Calculated properties

crystal & symmetry & method & remark & total magnetic moment per atom [μB per atom] \\
\hline
ScCo$_{6}$Ge$_{6}$ & P6/mmm, #191 & DFT-PBE & - & 0.0 \\
K$_{2}$Mn$_{5}$As$_{4}$ & P$\bar{4}$m2, #115 & DFT (r2SCAN) & - & 0.5 \\
KLaTiReO$_{6}$ & P4$_{2}$/mmc, #131 & DFT (r2SCAN) & - & 0.0 \\
TlCdO2Cl & P21/m & hybrid DFT (HSE06) & - & 0.0 \\
K3W2Cl9 & P63/m & HSEsol & - & 0.0 \\
ZrBe$_{2}$H$_{2}$ & P$\bar{3}$m1, #164 & DFT-PBE & - & 0.0 \\
Cs$_{2}$IrF$_{6}$ & P$\bar{3}$m1, #164 & DFT-PBE & - & 0.0 \\
Bi$_{2}$O$_{2}$S & Pnnm, #58 & r²SCAN+D4 & - & 0.0 \\
cesium tantalum telluride (CsTaTe3) & Ima2 & DFT (r2SCAN) & - & 0.0 \\
ZrI3 & C2/c & r²SCAN+D4 & - & 0.0 \\
NdAsO4 & I41/amd & DFT (r2SCAN) & 4f moments left out & 0.0 \\
Ag$_{3}$AsS$_{4}$ & I$\bar{4}$2m, #121 & hybrid DFT (HSE06) & - & 0.0 \\
MnMoN$_{2}$ & P6$_{3}$/mmc, #194 & DFT (r2SCAN) & - & 0.0 \\
Hf$_{2}$NiPt & Pmma, #51 & DFT (r2SCAN) & - & 0.0 \\
CeNpO$_{4}$ & Fd$\bar{3}$m, #227 & r²SCAN+U & - & 0.5 \\
Zr$_{2}$Zn$_{3}$Al$_{3}$ & Im$\bar{3}$m, #229 & DFT (r2SCAN) & - & 0.0 \\
K3InP2 & Ibam & HSEsol & - & 0.0 \\
NaBa$_{3}$CoVO$_{8}$ & P3m1, #156 & DFT (r2SCAN) & - & 0.0 \\
LiSbSe$_{2}$ & P$\bar{3}$m1, #164 & r²SCAN+rVV10 & - & 0.0 \\
KFe$_{3}$TiO$_{7}$ & P312, #149 & r²SCAN+U & - & 0.0 \\
Cs$_{2}$LiCoF$_{6}$ & P$\bar{3}$m1, #164 & r²SCAN+rVV10 & - & 0.0 \\
Ti2PSe2 & R-3m & r²SCAN+rVV10 & - & 0.0 \\
Y$_{4}$Pt$_{7}$Ge$_{6}$ & Im$\bar{3}$m, #229 & DFT (r2SCAN) & - & 0.0 \\
SrDy$_{2}$O$_{4}$ & Pnma, #62 & hybrid DFT (HSE06) & 4f moments left out & 0.0 \\
KLiBi$_{2}$Te$_{4}$ & R$\bar{3}$m, #166 & hybrid DFT (HSE06) & - & 0.0 \\
MnPd$_{3}$O$_{4}$ & Cmmm, #65 & r²SCAN+U & - & 0.0 \\
Ca$_{4}$P$_{2}$Te & R$\bar{3}$m, #166 & hybrid DFT (HSE06) & - & 0.0 \\
K$_{2}$SnSb$_{2}$Te$_{6}$ & P$\bar{3}$1m, #162 & DFT (r2SCAN) & - & 0.0 \\
Ce$_{3}$B$_{10}$C$_{4}$ & Amm2, #38 & DFT (r2SCAN) & - & 0.2 \\
LiBiS$_{2}$ & P3m1, #156 & DFT-PBE & - & 0.0 \\
CoBe$_{4}$B & F$\bar{4}$3m, #216 & DFT (r2SCAN) & - & 0.0 \\
cobalt tantalum oxide (CoTaO4) & C2/m & r²SCAN+U & - & 0.0 \\